Computed values

At the PBEsol level, In3AlNP3 [Cm] (+5.4% shear strain between [001] and [010]) shows a minimum optical phonon frequency ω_min at the Γ point (imaginary modes negative) of 53.16 1/cm.
At the BEEF-vdW level, SrAl₂PtPb [I4mm] (remark: doubtful: it includes the strain energy of another functional's geometry) shows a formation energy from the elements of -0.57 eV per atom.
At the r²SCAN level, CaMgHgF₆ [Imm2] (remark: without LO-TO splitting) shows a highest optical phonon frequency at Γ of 414 1/cm.
At the LDA level, Ga₂Al₂As₃Bi [R3m] shows an electronic density of states near the Fermi level (within about 0.2 eV) of 0.040 states/eV per atom.